Calculated properties

According to rev-vdW-DF2, trigonal zirconium niobium sulfide ZrNb₃S₈ (P3̄m1, No. 164) has a mean density of states in a window of roughly ±0.4 eV centred on EF of 0.522 states/eV per atom.
According to PBEsol, tetragonal Pt-Cu-Ag compound Pt₂Cu₅Ag (I4/mmm, No. 139) has a mean density of states in a window of roughly ±0.4 eV centred on EF of 0.427 states/eV per atom, a Hill shear modulus of 59.17 GPa, an E_VRH of 160.8 GPa, a frequency of the highest optical mode at Γ in the computed cell of 257.7 cm-1, a VRH Poisson's ratio of 0.358 and an aggregate compressional wave velocity VP of 4.536 km/s.
At the HSE12 level, tetragonal La₂Rh₄NiPdB₂ (I4/mmm, No. 139) shows a mean density of states in a window of roughly ±0.4 eV centred on EF of 0.141 states/eV per atom, a Hill shear modulus of 62.89 GPa, an E_VRH of 168.3 GPa, a frequency of the highest optical mode at Γ in the computed cell of 583.7 cm-1, a mixing energy relative to LaRh₂NiB and LaRh₂PdB in the P4/mmm structure of -0.626 meV/atom and a VRH Poisson's ratio of 0.338.
At the LDA level, In6As2Se3S (C2) shows a mean density of states in a window of roughly ±0.4 eV centred on EF of 0.277 states/eV per atom.
At the r2SCAN+rVV10 level, hexagonal Co-Ni compound Co₃Ni (P6̄m2, No. 187) shows a mean density of states in a window of roughly ±0.4 eV centred on EF of 0.789 states/eV per atom, a spin polarisation in the vicinity of the Fermi level of -66.55 % and a maximum local spin moment of 1.880 μ_B.
At the WC level, L10 AuPd (P4/mmm, No. 123) shows a mean density of states in a window of roughly ±0.4 eV centred on EF of 0.829 states/eV per atom.
According to HSE12, monoclinic titanium niobium tantalum carbide TiNbTa₄C₆ (C2/m, No. 12) has a mean density of states in a window of roughly ±0.4 eV centred on EF of 0.234 states/eV per atom and a frequency of the highest optical mode at Γ in the computed cell of 722.5 cm-1.
At the r2SCAN level, orthorhombic hafnium scandium manganese germanide HfSc₂Mn₃Ge₃ (Amm2, No. 38) shows a mean density of states in a window of roughly ±0.4 eV centred on EF of 0.583 states/eV per atom, a spin polarisation in the vicinity of the Fermi level of -38.11 %, a frequency of the highest optical mode at Γ in the computed cell of 249.9 cm-1, a maximum local spin moment of 3.714 μ_B and a mixing energy relative to ScMnGe and HfMnGe in the P6̄2m structure of 4.875 meV/atom.
At the LDA level, tetragonal Bi₂O₂Te (I4/mmm, No. 139) shows a mean density of states in a window of roughly ±0.4 eV centred on EF of 0.083 states/eV per atom.
According to HSEsol, tetragonal Hf-Zn compound Hf₅Zn (P4/mmm, No. 123) has a mean density of states in a window of roughly ±0.4 eV centred on EF of 0.790 states/eV per atom.
At the PBEsol level, monoclinic Sc₆SbAs₂Se₃ (C2/m, No. 12) shows a mean density of states in a window of roughly ±0.4 eV centred on EF of 0.427 states/eV per atom, a Hill shear modulus of 53.28 GPa, an E_VRH of 133.0 GPa, a VRH Poisson's ratio of 0.248, an aggregate compressional wave velocity VP of 5.500 km/s and a vt (polycrystal) of 3.184 km/s.
At the r2SCAN level, tetragonal Hf-Rh-Ag-Au compound Hf₈Rh₂AgAu (I4/mmm, No. 139) (-1% (110) biaxial strain) shows a mean density of states in a window of roughly ±0.4 eV centred on EF of 0.561 states/eV per atom, a strain energy of 2.777 meV/atom and a mean in-plane stress σ∥ (positive = tensile) of -2.231 GPa.
According to WC, hexagonal Ba-Cu compound BaCu (P6₃/mmc, No. 194) has a mean density of states in a window of roughly ±0.4 eV centred on EF of 0.771 states/eV per atom.
At the PBEsol level, orthorhombic Zr-Mo-Al-Ga compound Zr₄Mo₄Al₃Ga (Amm2, No. 38) (+2.4% (001) biaxial strain) shows a mean density of states in a window of roughly ±0.4 eV centred on EF of 0.550 states/eV per atom and a mean in-plane stress σ∥ (positive = tensile) of 6.801 GPa.
According to HISS, Mg4CuZn (I422) has a mean density of states in a window of roughly ±0.4 eV centred on EF of 0.293 states/eV per atom.
According to HSE06, CeNiGe3 (Fmm2) has a mean density of states in a window of roughly ±0.4 eV centred on EF of 0.212 states/eV per atom, a spin polarisation in the vicinity of the Fermi level of 3.14 % and a maximum local spin moment of 0.989 μ_B.
According to HSE06, orthorhombic La-Ag-Au compound LaAgAu₃ (Imm2, No. 44) has a mean density of states in a window of roughly ±0.4 eV centred on EF of 0.339 states/eV per atom and a frequency of the highest optical mode at Γ in the computed cell of 174.5 cm-1.
According to optB88-vdW, orthorhombic CaPtGeSi₂ (Fmm2, No. 42) has a mean density of states in a window of roughly ±0.4 eV centred on EF of 0.305 states/eV per atom.
At the r2SCAN level, orthorhombic niobium cobalt nickel silicide NbCoNiSi₂ (F222, No. 22) shows a mean density of states in a window of roughly ±0.4 eV centred on EF of 0.461 states/eV per atom, a spin polarisation in the vicinity of the Fermi level of 1.53 % and a maximum local spin moment of 0.740 μ_B.
At the r2SCAN+SOC level, Cu2GaS3 (Cm) shows a mean density of states in a window of roughly ±0.4 eV centred on EF of 0.497 states/eV per atom.
According to r2SCAN+SOC, tetragonal titanium niobium carbide TiNbC (I4₁md, No. 109) has a mean density of states in a window of roughly ±0.4 eV centred on EF of 0.632 states/eV per atom.
At the HSE06 level, hexagonal MgB₂ shows a mean density of states in a window of roughly ±0.4 eV centred on EF of 0.180 states/eV per atom.
At the PBEsol level, orthorhombic CoNi₂Cu₃Zn₃Al₃ (Cmm2, No. 35) shows a mean density of states in a window of roughly ±0.4 eV centred on EF of 0.441 states/eV per atom, a Hill shear modulus of 45.95 GPa, an E_VRH of 125.2 GPa, a frequency of the highest optical mode at Γ in the computed cell of 348.6 cm-1, a mixing energy relative to NiCuZnAl and CoCuZnAl in the P4mm structure of 7.248 meV/atom and a VRH Poisson's ratio of 0.362.
At the PBEsol level, Ga2AlAs3 (F222) shows a mean density of states in a window of roughly ±0.4 eV centred on EF of 0.347 states/eV per atom and a frequency of the highest optical mode at Γ in the computed cell of 289.8 cm-1.